delafossite AlCuO2 (R-3m, No. 166) by r2SCAN+rVV10 -> formation energy -2.33 eV/atom